| Compound | Space group | Theory | K0 [GPa] |
|---|---|---|---|
| Ta2V3Re | R-3m | HSE06 | 254 |